Calculated properties

r²SCAN+rVV10 predicts that one triplet O2 molecule in BPSG dielectric containing three boron and two phosphorus atoms per 14 silicon atoms (represented by Si28B6P4O75) (remark: not checked against measurements; the glass is a bond-switching model; the search can miss sites where the gas takes an electron or reacts) has a solution energy at the lowest site (from the free gas, negative if bound, median over 5 cells) of -0.30 eV and a solution energy at the lowest site with zero-point energy (from the free gas, negative if bound, median over 5 cells) of -0.28 eV. optB88-vdW//rev-vdW-DF2 predicts that the reaction Mo((CH3)3CN)(N(CH3)2)* → Mo((CH3)3CN)* + N(CH3)2* on Mo(111) (remark: the same calculation in rev-vdW-DF2 missed its lab check) has an activation barrier from the adsorbed reactant of 0.75 eV. B3LYP-D4/C-PCM with no outer waters predicts that aqueous [Cu(C5H7O2)(OH)]⁻ (T-shaped, singlet, ligand bound by 2 carbonyl O; ligand, in any protonation state: acetylacetonate) has a highest harmonic wavenumber of 3813 cm-1. r2SCAN meta-GGA gives NiLuSi2 [Cmcm] (b > c > a) a lattice constant a of 3.862 Å, a lattice constant b of 16.457 Å and a lattice constant c of 3.880 Å. transition-state theory on r²SCAN+rVV10 gives the reaction O-H* + O-MoO2Cl* → (O)2MoO2* + HCl (later ligand exchange; following O-H* + MoO2Cl2 → O-MoO2Cl* + HCl; the grafted Mo is bonded to two O of the surface) on hydroxylated HfO2 (monoclinic) (-111), 2.3 terminal + 2.3 bridging OH/nm^2 (A = 1.31 nm² per surface cell) (remark: this method missed its lab check on barriers; a higher saddle may lie on the way; a lower path may exist; the saddle may be that of another motion) a log10 of the rate constant of crossing the barrier in s⁻¹ (100 °C) of -27.2, a log10 of the rate constant of crossing the barrier in s⁻¹ (200 °C) of -18.5, a log10 of the rate constant of crossing the barrier in s⁻¹ (300 °C) of -12.9 and a log10 of the rate constant of crossing the barrier in s⁻¹ (400 °C) of -8.9. ωB97M-V/SMD//B3LYP-D4 gives aqueous-phase scission of the silicon–oxygen bond in Si(OH)F2-OSi(OH)3 (a molecular model for SiO2) by the HF2⁻ ion (explicit solvation by 3 further H2O, 1 mol dm⁻³ etchant, by an associative mechanism) (remark: this method missed its lab check) a gas-phase electronic part of the Gibbs energy barrier at 25 °C of 80.8 kJ/mol, a continuum solvation part of the Gibbs energy barrier at 25 °C of -37.0 kJ/mol, a zero-point part of the Gibbs energy barrier at 25 °C of -1.3 kJ/mol, a thermal enthalpy part of the Gibbs energy barrier at 25 °C of -2.2 kJ/mol and an entropic (-TΔS) part of the Gibbs energy barrier at 25 °C of 5.3 kJ/mol. PBE0-D3(BJ)/SMD//B3LYP-D4 gives the aqueous cleavage of the Zn-O bond of Zn(OH)(H2O)2-OSn(OH)3 (a cluster model of an oxide of In, Ga, Zn or Sn, such as IGZO or ITO) by acid hydrolysis with H3O⁺ (extra explicit H2O: 3, etchant: 1 mol/L, reaction type: hydrolysis) (remark: this method missed its lab check; a structure keeps a stray imaginary mode; includes the metal's uptake of water; the metal may hold too few waters; forms with a further bridge, which can be much lower, were left out) a Gibbs energy of the reactant complex relative to the separated reactants (25 °C) of -113.6 kJ/mol. r2SCAN meta-GGA gives an H atom (neighbours Ga at 1.66 Å (which has 2 O), Ga at 1.86 Å (4 O); nearest O at 2.31 and 2.52 Å) at an O vacancy holding one H (charge -1; as H on metal; the missing O was bonded to 4 Ga; nearest metals Ga at 1.9 Å, Ga at 2.1 Å, Ga at 2.2 Å, Ga at 2.3 Å and Ga at 3.2 Å) in amorphous Ga2O3 (remark: such values missed their lab check, which had only other elements; a learned potential made the glass; metals trap two of the electrons, and in HSE06 such forms are almost never as stable as charge +1) a quadrupole coupling C_Q of ²H of 0.057 MHz and a field-gradient asymmetry η of 0.55. PBE0-D3(BJ)//ωB97X-D3(BJ) gives the gas-phase dissociative ionization e⁻ + HfMeF → HfF⁺ + CH3 + 2 e⁻ (remark: not checked against measurements; the spin-orbit correction may lower a closed shell slightly too much) a thermochemical threshold energy at 0 K of 10.00 eV. rev-vdW-DF2 predicts that the reaction CH3CH(CH)NC(CH3)NCH(CH3)CH3* → CH3CH(CH)NC(CH3)NCH(CH2)CH3* + H* on Co(0001) has a C-H distance in the transition state (breaking bond) of 1.57 Å, a magnitude of the transition state's imaginary frequency (rigid slab) of 956 cm-1, a net Bader charge on the adsorbate in the transition state of -1.07 e and a zero-point correction to the forward barrier of -0.17 eV. DFT (PBEsol) predicts that the band of the antisymmetric stretch of H bonded to two Si (one mode per cell) at the reacting site after the step SiH3* → SiH* + H2(g) (at two bonded surface atoms (Ge-SiH3 and Ge-H)) on otherwise H-covered Si(110) (1.3 nm² cell) (remark: not checked against measurements; the product may have lower forms) has an infrared intensity (per cell, field normal to the surface) of 52 km/mol. optB88-vdW//rev-vdW-DF2 predicts that SiHBr2(a) → SiBr2(a) + H(a) on the Si-terminated (110) face of Mo3Si (remark: the same calculation in rev-vdW-DF2 missed its lab check) has an activation barrier from the adsorbed reactant of 0.53 eV. r2SCAN meta-GGA predicts that wurtzite AlN with Lu on 16.7% of the cation sites ((0001) film at +3% biaxial strain, one quasi-random Al40Lu8N48 cell) (remark: the same calculation in HSE06 missed its lab check) has a calculated band gap (counting any defect levels) of 3.7 eV. r²SCAN+rVV10//rev-vdW-DF2 predicts that Ir(acac)(CO)2 adsorbed on Ir(111) precovered with 2.5 acac per nm² (1.61 nm² cell, acac: acetylacetonate) (remark: the same calculation in rev-vdW-DF2 missed its lab check on clean surfaces) has an adsorption energy (negative if bound) of -2.08 eV and a change in adsorption energy from the clean surface (positive if weaker) of 1.49 eV. ωB97M-V/SMD//B3LYP-D4 gives the aqueous cleavage of the Si-N bond of Si(CH3)3-NHSiH3 (a cluster model of SiCN) by HF with H3O⁺ (3 further explicit waters, etchant at 1 mol/L, its parts already together, direct path with no adduct) (remark: this method missed its lab check) a Gibbs energy of the reactant complex relative to the separated reactants (25 °C) of -8.4 kJ/mol, a Gibbs energy of the transition state relative to the separated reactants (Si-F forms, Si-N breaks and H transfer, 25 °C) of 18.9 kJ/mol and a Gibbs energy of the product complex relative to the separated reactants (25 °C) of -67.2 kJ/mol. DFT (PBEsol) predicts that a P_Ni center in MnP-type NiSi [Pnma] (remark: it may have changed its form; not checked against measurements) has a change in formation energy at +2% biaxial strain in the (001) plane of -119 meV. TASK gives interstitial H near the interface of amorphous Al2O3 on amorphous InGa3Zn2O8 (0.1 Å into the amorphous InGa3Zn2O8 from interface 2, bonded to 1 O at charge +1, bonded to 1 Ga + 1 In at charge -1) (remark: one site in one model; shallow levels aren't counted; includes a wider rearrangement of the stack) a stable charge across the gap of amorphous InGa3Zn2O8 of 1 e. B3LYP-D4/C-PCM with no outer waters gives [CoF4(OH)(H2O)]2− in water (S = 0 state in an octahedral environment) a O-H bond length of the most positive H of 0.973 Å, a zero-point energy of 121.0 kJ/mol and a coordination number of Co of 6. ωB97X-D3(BJ) gives the TS for the gas-phase reaction of NH3 with SiH(NH2)3 to give H2 and Si(NH2)4 (singlet path; second reactant: a molecular model of a hydride on nitride; surface modeled: silicon nitride) a magnitude of the imaginary frequency of 1288 cm-1, a H-Si distance (additional bond between the two reactants) of 1.96 Å, a H-Si Mayer bond order (additional bond between the two reactants) of 0.17 and a total Hirshfeld charge on the first reactant's atoms of 0.15 e. r2SCAN meta-GGA gives monolayer GeS in the SnS structure (at -2% strain along the armchair axis with the other axis held, in a form with no polar shift, on the polar form's lattice) (remark: not checked against measurements) an energy relative to the polar form of 885.46 meV per 4-atom cell. HISS gives a N_Si center in beta-Si3N4 (spin state with total moment 1 μB for defect charge 0 and 0 μB for defect charge -1, metastable form of the defect at charge -1) (remark: such values missed their lab check) a relaxation energy (charge 0, from the geometry of charge -1) of 0.74 eV, a Huang Rhys factor (charge 0, from the geometry of charge -1) of 10, an effective phonon energy (charge 0, along the 0/-1 configuration coordinate) of 62 meV, a relaxation energy (charge -1, from the geometry of charge 0) of 0.74 eV, a Huang Rhys factor (charge -1, from the geometry of charge 0) of 10 and an effective phonon energy (charge -1, along the 0/-1 configuration coordinate) of 60 meV. PBE0-D3(BJ)//ωB97X-D3(BJ) predicts that the bimolecular gas-phase exchange RuCl4 + AlH3 → RuHCl3 + AlH2Cl (remark: not checked against measurements; a ground state's spin is unsure) has a reaction enthalpy at 298 K of -142.6 kJ/mol. harmonic transition-state theory on RPBE//rev-vdW-DF2 predicts that the reaction SiCl2I2* → SiClI2* + Cl* on Si-terminated TaSi2(10-12) (remark: the reactant is unbound in this method, so this means little) has a log10 of the forward rate constant in s⁻¹ (200 °C) of 6.8, a log10 of the forward rate constant in s⁻¹ (300 °C) of 7.8 and a log10 of the forward rate constant in s⁻¹ (400 °C) of 8.4. transition-state theory on CCSD(T)//PBE0-D3(BJ) gives the gas-phase reaction Si(vinyl)(NMe2)3 → SiH(NMe2)3 + C2H2 (remark: not checked against measurements) a log10 of the high-pressure rate constant in s⁻¹ (200 °C) of -27.5, a log10 of the high-pressure rate constant in s⁻¹ (300 °C) of -20.3 and a log10 of the high-pressure rate constant in s⁻¹ (400 °C) of -15.2.